| Compound | Space group | Case | Theory | Incompressibility [GPa] |
|---|---|---|---|---|
| Sc3Ni2Cd | P4/mmm | - | GGA-PBEsol | 97 |
| tetragonal Li2 Rb1 Te2 Tl1 | #99 | constrained to the CsRbLi2Te2 lattice | MACE-MPA-0 (machine-learned potential) | 10 |
| tetragonal Au1 Hf1 Pd1 | #107 | constrained to the HfPdCu lattice | GGA-PBEsol | 284 |
| tetragonal Au5 Cd1 P1 | #123 | - | r²SCAN | 123 |
| hexagonal Al3 Pd2 Y1 | #191 | - | PBEsol+D3(BJ)-ATM | 133 |
| B5P2AsSb2 | Imm2 | - | PET-OMAD-S (machine-learned potential) | 131 |
| monoclinic Cd1 Pb4 S6 Sn1 | #10 | - | PET-OMat-S (machine-learned potential) | 55 |
| hexagonal C2 Sn1 Zn1 Zr4 | #187 | - | PET-OMat-S (machine-learned potential) | 110 |